Computed values

crystal, space group, system, functional, remark, result, measured
monoclinic La₇Co₄C₉, C2/m, -, GGA-PBE, -, mean atomic volume 16.9 A^3/atom, -
rhombohedral Si₂GeSn, R3m, "+2.4% uniaxial strain along [1-100], other dimensions held", GGA-PBEsol, -, lowest q = 0 optical phonon frequency ν_opt (minus sign if imaginary) 59.34 cm-1, -
monoclinic MgCdZn₂Te₄, Cm, +1.5% biaxial strain in the (001) plane, GGA-PBE, -, calculated E_gap 1.03 eV, -
trigonal Ge₃C, P3m1, +3.38% shear strain between [11-20] and [1-100], MACE-MPA-0 (machine-learned potential), -, energy relative to the unstrained structure 1.770 meV atom⁻¹; τ 0.979 GPa, -
hexagonal HgS (mercury(II) sulfide), P6₃/mmc, -, LDA (VWN), -, calculated E_gap 0.00 eV, "HgS (red HgS, P3121): band gap = 2.1 eV"
cubic Na₂CdGe, F4̄3m, -, LDA, -, mean atomic volume 19.9 A^3/atom, -
AlSb, Pa-3, -, GGA-PBEsol, doubtful: the gap is so narrow that the bands may be crossed or inverted, calculated minimum direct band gap 0.022 eV, "AlSb (cubic): smallest direct gap = 2.3 eV (4.2 K, at the Γ point)"
In2GaP3, P3m1, -, GW (G0W0 from PBE), -, calculated minimum direct band gap 0.956 eV, -